Calculations on HCOOH* dissociation to COOH* + H* on PF3/Rh(111) with 3.0 PF3 species/nm² (periodic surface cell of 1.01 square nanometres) with harmonic transition-state theory on RPBE//rev-vdW-DF2 (remark: any barrier to entering the layer is left out) yield a log10 of the reactive sticking coefficient at 300 °C, neglecting site blocking by the layer of -8.8.

With rev-vdW-DF2, we obtain for solid Er(C11H24N3)(C5H5)2 (C11H24N3 has SMILES CC(C)[N-]C(=NC(C)(C)C)NC(C)C) (molecular solid, SG Pbca, 8 f.u./cell) a ρ of 1.574 g cm⁻³, a shortest cell axis length of 10.858 angstrom, a lattice constant along the cell axis of intermediate length of 14.860 angstrom and a largest of the lattice parameters a, b and c of 25.928 angstrom.

Calculations on an O atom (bonded to 3 In and 1 Zn; 2.94 Å from the defect) at an O vacancy holding one H (charge -1; as H on metal; the missing O was bonded to 2 In and 2 Zn; nearest metals Zn at 1.9 Å, In at 2.2 Å, In at 2.3 Å, Zn at 2.3 Å and Zn at 3.0 Å) in amorphous In-Ga-Zn oxide (In:Ga:Zn = 3:1:1) with LAK on r²SCAN geometries (remark: such values missed their lab check; a learned potential made the glass; it may ionize in a larger cell; metals trap two of the electrons, and in HSE06 such forms are almost never as stable as charge +1) yield a C_Q (e²qQ/h) of ¹⁷O of -2.15 MHz.

Calculations on NH3 adsorbed on the (10-15) surface of Ru precovered with 2.4 Me-amd per nm² (1.69 nm² cell, Me-amd: N,N'-dimethylacetamidinate) with rev-vdW-DF2 (remark: this method missed its lab check on clean surfaces) yield an adsorption energy, with more negative values meaning stronger binding of -0.93 eV.

Calculations on one N2 molecule in Ga2O3 (amorphous) (at one cell's bottleneck, in a ring of 5 Ga and 5 O atoms, centred 1.44 Å from the nearest atom of the undisturbed glass, closest contact N to Ga 2.26 Å) with r²SCAN+rVV10 (remark: not checked against measurements; a learned potential made the glass; bonds of the glass change; for the intact gas, which may also react with the glass; a lower path may be missing) yield a permeation barrier (highest point on the lowest-barrier path through the glass, relative to the free gas) of 3.83 eV, a percolation barrier for diffusion through the glass, measured from the deepest site of 2.96 eV and a zero-point energy (ZPE) correction to the energy barrier for permeation of 0.07 eV.

Calculations on an Au interstitial defect (Au_i) in α-Al2O3 (charge 0, spin 1/2, about C1 symmetry, nucleus: Al with 5 O at 1.77 to 1.99 Å, 2.41 Å from the atom with the most spin) with DD-PBE0 on HSE06 geometries (remark: this charge is never the stable one) yield a Voronoi spin population of the atom of 0.037 electrons.

Calculations on initially bare InP(110), after adsorbing 1.4 N per nm² (1.47 nm² cell) with r²SCAN+rVV10 (remark: a rebuilt layer, which a real surface needn't reach; this coverage is unstable against its neighbours, or a lower structure was missed; this method missed its lab check on level shifts) yield an energy of the highest occupied electronic state in the slab's upper half, with the vacuum level at zero of -5.73 eV and an E_CBM − E_vac for the slab's top half of -4.23 eV.

With ωB97M-V//r²SCAN+rVV10, we obtain for the reaction Hf* + 4 F* + 3 Hacac(g) → Hf vacancy + HfF(acac)3(g) + 3 HF(g) at a top Hf atom (originally bonded to 6 F) on a-HfOF2 (in-plane supercell area: 1.39 nm2) (remark: r2SCAN+rVV10 missed its lab check on which materials etch; one site of one small amorphous model) a ΔE_rxn per atom removed (overall reaction) of 2.50 eV.

With HSE06, we obtain for an interface-adjacent H interstitial in the Al2SiO5/GaN(0001) heterostructure (interface 2: Al2SiO5 on the (000-1) N-terminated face of GaN, site 5.1 Å into the GaN, bonded to 1 N at q = +1, to 3 Ga at q = -1) (remark: one site in one model; this method missed its lab check) an effective correlation energy U for defect charge q = 0 of -2.44 eV.

Calculations on Ni on the Si site (Ni_Si) in sinoite (Si2N2O) (charge 0, spin 2, about C1 symmetry, nucleus: Si with 1 O at 1.61 Å and 3 N at 1.71 to 1.75 Å, 3.09 Å from the atom with the most spin) with HSE06 (remark: the isotropic part lacks core polarization) yield a weakest principal silicon-29 hyperfine coupling of 5.34 MHz, a middle principal silicon-29 HFC value by magnitude of 6.02 MHz and a silicon-29 hyperfine interaction along the principal axis of strongest coupling of 6.32 MHz.

With transition-state theory with Eckart tunneling on PW6B95-D3(BJ)//ωB97X-D3(BJ), we obtain for the gas-phase Ir(C2H4)(acac) + CH4 oxidative addition yielding IrH(C2H4)(acac)(CH3) (acac: acetylacetonate) (remark: the same calculation in ωB97M-V missed its lab check on rates; in ωB97M-V at 300 °C it's limited by collisions, so only an upper bound; overstated, as the saddle lies below the reactants; may be far slower at low pressure) a log10 of the high-pressure-limit rate constant (cm³ molecule⁻¹ s⁻¹) at 100 °C of -9.2, a log10 of the high-pressure-limit rate constant (cm³ molecule⁻¹ s⁻¹) at 200 °C of -9.2, a log10 of the high-pressure-limit rate constant (cm³ molecule⁻¹ s⁻¹) at 300 °C of -9.2 and a log10 of the high-pressure-limit rate constant (cm³ molecule⁻¹ s⁻¹) at 400 °C of -9.2.

With ωB97M-V/SMD//B3LYP-D4, we obtain for wet-chemical cleavage of Si(OSiH3)2(SiH3)-H at the Si-H bond by OH⁻ together with N(CH3)4⁺ in aqueous medium, as a model of native oxide on Si (explicit solvation by 3 extra waters, 1 molar etchant in preassociated form, associative channel) (remark: this method missed its lab check) an overall free-energy barrier ΔG‡ (25 °C, largest climb from the reactants or any earlier minimum) of 32.3 kJ mol⁻¹ and a log₁₀(k_TST/s⁻¹) per bond (25 °C, [preassociated etchant] = 1 M) of 7.1.

With LAK on r²SCAN geometries, we obtain for an O atom (bonded to 3 In and 1 Ga; 3.86 Å from the defect) at an O vacancy holding one H (charge +1; as H on metal; the missing O was bonded to 4 In; nearest metals In at 2.0 Å, In at 2.2 Å, In at 2.3 Å, In at 2.6 Å and In at 3.6 Å) in a-InGaO (In:Ga = 2:1) (remark: such values missed their lab check; a learned potential made the glass) a C_Q (e²qQ/h) of ¹⁷O of -1.77 MHz.

With ωB97M-V//r²SCAN+rVV10, we obtain for the reaction InCl3(PMe3)* + PMe3(g) → InCl3(PMe3)2* at a top In atom (originally bonded to 5 O) on (111)-oriented bixbyite In2O3 with a clean surface (in-plane supercell area: 1.78 nm2) (remark: not checked against measurements; a state may be metastable) a reaction energy of the ligand's uptake of -0.92 eV.

Calculations on an O atom (bonded to 1 In and 2 Ga; 3.06 Å from the defect) at an O vacancy (charge +2; the missing O was bonded to 1 In and 2 Ga; nearest metals Ga at 2.2 Å, In at 2.3 Å, Ga at 2.7 Å, Ga at 2.9 Å and Ga at 3.3 Å) in a-InGaO (In:Ga = 1:5) with LAK on r²SCAN geometries (remark: such values missed their lab check; a learned potential made the glass) yield a C_Q (e²qQ/h) of ¹⁷O of 6.31 MHz.

With ωB97M-V//r²SCAN+rVV10, we obtain for OH adsorbed on α-cristobalite SiO2(101) with 4.9 OCH3 per nm² (coverage 0.61 per nm², reacted: OH2 (with H from the surface, unbound)) (remark: not checked against measurements; other products may be lower) a ΔE_ads, reactive, from the gas phase (exothermic < 0) of -1.23 eV.

Calculations on thermal ALD of Ir on Ir(111) using sequential pulses of Ir(hfac)(CO)2, NH3 and H2 (doses: 10 Pa for 2 s then 100 Pa for 10 s then 100 Pa for 10 s, with 5 s purges, hfac: hexafluoroacetylacetonate) with a mean-field microkinetic model on optB88-vdW//rev-vdW-DF2 (worse than guessing on published processes) (remark: this model missed its lab check; the model has no sink for the precursor's carbon, so any that stays limits growth; no sign that the precursor is stable) yield a maximum ALD window temperature in a 50–400 °C scan of 400 °C.

Calculations on NiSi2 [Fm-3m] (cubic fluorite phase, [111] tensile loading, zero lateral and shear stresses) with r2SCAN yield a deformation energy ΔE at 1% strain in tension of 1.0 meV per atom, a deformation energy ΔE at 2.5% strain in tension of 5.9 meV per atom, a deformation energy ΔE at 5% strain in tension of 20.9 meV per atom, a deformation energy ΔE at 7.5% strain in tension of 42.4 meV per atom, a deformation energy ΔE at 10% strain in tension of 69.2 meV per atom and a deformation energy ΔE at 12.5% strain in tension of 101.8 meV per atom.

Calculations on F on O's site next to P on Si's site in ZrSiO4 [I41/amd] (charge -1, spin 1/2, about C1 symmetry, nucleus: Zr with 1 F at 2.10 Å and 7 O at 2.17 to 2.33 Å, 3.47 Å from the atom with the most spin) with HSE06 (remark: this charge is never the stable one) yield a Voronoi spin population of the atom of 0.253 electrons, a PAW-sphere s spin population of the atom of 0.021 electrons, a Nd↑ − Nd↓ in the atom's PAW sphere of 0.184 electrons and a Nf↑ − Nf↓ in the atom's PAW sphere of 0.001 electrons.

With transition-state theory on rev-vdW-DF2//r²SCAN+rVV10, we obtain for the reaction N2H4 → NHNH2* + H* (dissociative adsorption) on Re(0001) surface, no adsorbates or surface termination groups (1.05 nm² simulation cell) (remark: r2SCAN+rVV10 missed its lab check on barriers) a log10[k(100 °C)/s⁻¹], starting from the adsorbed state of 5.0, a log10[k(200 °C)/s⁻¹], starting from the adsorbed state of 6.7, a log10[k(300 °C)/s⁻¹], starting from the adsorbed state of 7.9 and a log10[k(400 °C)/s⁻¹], starting from the adsorbed state of 8.7.

With HSE06-D3//r²SCAN+rVV10, we obtain for Mo(CO)6 on an a-HfO2 slab with a surface density of 6.7 F per nm² (intact molecule, surface coverage 0.84 nm^-2) (remark: not checked against measurements; one small patch, and a learned potential made the glass; the surface is metastable, as it has a lower form) an Ead (negative values indicate attraction to the surface) of -1.00 eV.

Calculations on an extra Ag atom in amorphous silicon oxycarbide with 9% C and no H (charge 0, mean over cells) with r2SCAN (remark: not checked against measurements; the glass is a bond-switching model; a lower path may be missing) yield an activation barrier for moving 10 Å from the ground-state site of 0.92 eV.

Calculations on the gas-phase DEA channel WF4(NH2) + e⁻ → WF4⁻ + NH2 with CCSD(T)//ωB97X-D3(BJ) (remark: not checked against measurements) yield a reaction threshold energy from thermochemistry at 0 K of 1.49 eV.

Calculations on the reaction Si-O + H2S → Si-SH + H-O of one molecule with one Si-O bond in CH2-bridged OSG (SiCOH) with CH2 at 25% of the bridging sites (modeled as Si32C16O48H32) (for one representative 1.62 Å Si–O bond, attacked Si coordinated by 3 O and 1 C, leaving O by 2 Si, Si–O–Si angle 133°) with PBE0-D3(BJ) on r²SCAN+rVV10 geometries (remark: not checked against measurements; the glass is a bond-switching model) yield a pre-reaction complex (PRC) formation energy from the free gas molecule and the empty glass host of -0.62 eV.

Calculations on the band of the wag of SH2 bonded to Zn (mixed with the rock of SH2 bonded to Zn; the higher in wavenumber of 2 such; one mode per cell) at the reacting site before the step S-H* + HfCl4 → S-HfCl3* + HCl on ZnS(110) (B3 structure) with a partially dissociated H2S layer (1:1 with surface Zn, one-third present as SH + H) (slab model with a cell area of 1.2 nm²) with r²SCAN+rVV10 yield a harmonic frequency of 623 1/cm and a harmonic wavenumber after deuteration (H → D) of 449 1/cm.

With LAK on r²SCAN geometries, we obtain for a Zn atom (bonded to 4 O; 2.41 Å from the defect) at interstitial H (charge -1; as a hydroxyl; nearest metals Zn at 2.4 Å, Zn at 2.4 Å, Zn at 2.5 Å, Zn at 2.6 Å and Zn at 2.6 Å) in a-InZnO (In:Zn = 1:5) (remark: such values missed their lab check; a learned potential made the glass; it may ionize in a larger cell; metals trap two of the electrons, and in HSE06 such forms are almost never as stable as charge +1; includes a lasting rearrangement of the glass) a C_Q (e²qQ/h) of ⁶⁷Zn of -25.5 MHz.

With r2SCAN, we obtain for an O atom (bonded to 2 In and 2 Ga; 2.65 Å from the defect) at an O vacancy holding one H (charge -1; as H on metal; the missing O was bonded to 1 In and 2 Ga; nearest metals Ga at 2.0 Å, Ga at 2.2 Å, In at 2.3 Å, In at 2.8 Å and In at 3.5 Å) in a-InGaO (In:Ga = 1:1) (remark: not checked against measurements; a learned potential made the glass; metals trap two of the electrons, and in HSE06 such forms are almost never as stable as charge +1; includes a lasting rearrangement of the glass; without the cell's charged background, about 0.2 eV higher per unit of positive charge; with the core hole its sign may differ) a ΔEB(O 1s, initial state) with respect to the pristine-film O average of -0.01 eV and an initial-state ΔBE(O 1s) vs. the same atom without the defect of 0.09 eV.

Calculations on C-doped BAs (F-43m, 6.25% of B sites substituted, 2.3×10²¹ cm⁻³) (periodically repeated neutral dopants, lattice constants fixed at the undoped r2SCAN values, no SOC) with HSE06 on r²SCAN geometries (remark: not checked against measurements) yield a rigid-band Fermi level above the CBM of the pristine host at the same electron density of 0.450 eV and a DOS(EF) of the pristine host under equivalent rigid-band electron doping of 9.2e+21 per eV per cm³.

Calculations on In at the coincidence-site interface formed by Cu(111) and 3C-SiC(-1-1-1) with C termination (interfacial solute density of one atom per 0.72 nm², 13:9 surface cells in coincidence at 13.9°, SiC side strained by -1.4% and -1.4%) with RPBE (remark: the same calculation in r2SCAN missed its lab check; an idealized interface, with no sites tried inside the SiC) yield a Rice-Wang change in work of separation per solute atom, solute on the Cu fracture surface (negative if embrittling) of -0.85 eV.

With harmonic transition-state theory on optB88-vdW//rev-vdW-DF2, we obtain for CH3F(a) → CH3(a) + F(a) on RuAl(110)-Al/Ru (remark: the same calculation in rev-vdW-DF2 missed its lab check on barriers; the saddle is mainly another motion than the bond's breaking; further bonds break past the saddle) a log10 k_fwd (s⁻¹) at 200 °C of 6.9, a log10 k_fwd (s⁻¹) at 300 °C of 7.8, a log10 k_fwd (s⁻¹) at 400 °C of 8.4, a log10 of the reverse rate coefficient in s⁻¹ per surface site at 300 °C, for unit coverages of the reacting species of -4.2 and a log10 of the fraction of gas-phase collisions with the surface that lead to reaction at 300 °C of -4.2.

With optB86b-vdW on r²SCAN geometries, we obtain for a Ru interstitial defect (Ru_i) in Ni3Si [Pm-3m] (remark: not checked against measurements; it pushes an atom of Ni off its site) a heat of solution of Ru from bulk ruthenium of 4.09 eV.

With LAK on r²SCAN geometries, we obtain for an O atom (bonded to 1 In, 1 Ga and 1 Zn; 3.82 Å from the defect) at interstitial H (charge +1; as a hydroxyl; nearest metals In at 2.4 Å, In at 2.6 Å, Ga at 3.0 Å, In at 3.1 Å and In at 3.3 Å) in a-InGaZnO (In:Ga:Zn = 3:2:1) (remark: such values missed their lab check; a learned potential made the glass) a C_Q (e²qQ/h) of ¹⁷O of 3.39 MHz.